Li2Se2V (space group Fmm2, #42)
functional: GGA-PBEsol
near-Fermi-level density of states (DOS, window half-width ≈ 0.4 eV): 0.529 states/eV per atom
degree of spin polarisation around E_F: 73.69 %
maximum atom-resolved spin moment: 2.514 μB
relative energy taking the P-4m2 atomic ordering with 67% unlike-species pairs as zero: 37.37 meV atom⁻¹

AlC2Mo3 MAX phase, -1.2% biaxial strain in the (0001) plane
functional: r²SCAN+rVV10
near-Fermi-level density of states (DOS, window half-width ≈ 0.4 eV): 0.725 states/eV per atom

Ge3Si5Ti2Zr2 (space group C2, #5)
functional: GGA-PBE
near-Fermi-level density of states (DOS, window half-width ≈ 0.4 eV): 0.359 states/eV per atom

ordered IrIn1.25Ga0.75 (space group P-43m, #215)
functional: GGA-PBEsol
remark: doubtful
near-Fermi-level density of states (DOS, window half-width ≈ 0.4 eV): 0.462 states/eV per atom

CGeMn2Y (space group Cmcm, #63), spins ferromagnetic
functional: r²SCAN
near-Fermi-level density of states (DOS, window half-width ≈ 0.4 eV): 0.431 states/eV per atom
degree of spin polarisation around E_F: -15.73 %
maximum atom-resolved spin moment: 2.046 μB

TaMo2ReS8 (space group P-6m2)
functional: PBE+D3(BJ)
near-Fermi-level density of states (DOS, window half-width ≈ 0.4 eV): 0.392 states/eV per atom

HfSi6Ti4Zr5 (space group Amm2, #38), +2% biaxial strain in the (001) plane
functional: GGA-PBE
near-Fermi-level density of states (DOS, window half-width ≈ 0.4 eV): 0.642 states/eV per atom
strain energy E_s: 10.83 meV atom⁻¹
mean biaxial stress (tension positive): 5.215 GPa

Ag6Co5Cu (space group P3m1, #156), -3.6% biaxial strain in the (10-10) plane, other dimensions held
functional: r²SCAN
near-Fermi-level density of states (DOS, window half-width ≈ 0.4 eV): 0.583 states/eV per atom
degree of spin polarisation around E_F: -55.91 %
maximum atom-resolved spin moment: 2.002 μB